formula; space group; case; functional; remark; result
Mn-Co-Zn compound Mn2Co3Zn; P-3m1; -; BLYP; -; "density of states within about 0.4 eV of the Fermi energy 1.163 states/eV per atom; degree of spin polarisation around EF 37.89 %; largest atomic spin magnetic moment 2.803 μ_B"
C4H5N3O2; P1; at p = 6 GPa; HSE06+D3; -; calculated VBM–CBM gap 2.8 eV
Sc-Pd compound Sc4Pd3; R-3m; -; PBEsol; -; "density of states within about 0.2 eV of the Fermi energy 0.839 states/eV per atom; Hill shear modulus 34.82 GPa; isotropic Young's modulus in the Voigt–Reuss–Hill (VRH) scheme 93.51 GPa; elastic modulus C11 143.9 GPa; elastic modulus C12 83.75 GPa; elastic modulus C13 75.34 GPa"
ZrSPo; Pnma; +3% uniaxial strain along [100]; r2SCAN+D3(BJ); -; "unit-cell parameter a 6.826 Å; unit cell dimension b 3.840 Å; cell length c 13.24 Å; ρ_calc 6.361 g/cm^3; nearest-neighbor distance averaged over all atoms 2.699 Å; minimum first-shell coordination distance d_min of Zr 2.540 Å"
InSc3N4 (indium scandium nitride); Imm2; -; r2SCAN; -; electron band mass 0.65 mₑ
Fe-Co-Mn compound Fe3CoMn2; C2/m; +1.6% (001) biaxial strain; PBEsol; doubtful; "unit-cell parameter a 7.920 Å; unit cell dimension b 3.489 Å; cell length c 4.890 Å; ρ_calc 8.812 g/cm^3; nearest-neighbor distance averaged over all atoms 2.424 Å; minimum first-shell coordination distance d_min of Fe 2.430 Å"
Ba2CaTaS6 (barium calcium tantalum sulfide); C2/m; -; r2SCAN; -; density of states within about 0.2 eV of the Fermi energy 0.829 states/eV per atom
MgZn4S4Te; I-4m2; -; MACE-MPA-0 (machine-learned potential); without LO-TO splitting; ω_max(Γ) 351 1/cm